First-principles data

Q: What does MACE-MPA-0 (machine-learned potential) give for RbGdIn2I6 (space group R3)?
A: The C44 is 3.42 GPa, the Poisson's ratio ν_H in the Hill approximation is 0.394, the isotropic aggregate V_P is 1.641 km/s, the polycrystalline shear wave velocity is 0.687 km/s and the Θ_D (elastic) is 62.43 K.

Task: estimate the r²SCAN result for CsRb₂Au₃Sb₂ (space group R-3m) (on the lattice of CsRb2Au3As2).
Answer: mean nearest-neighbour (NN) spacing 2.969 Å and average Sb-site bond length (3 nearest neighbors) 2.644 Å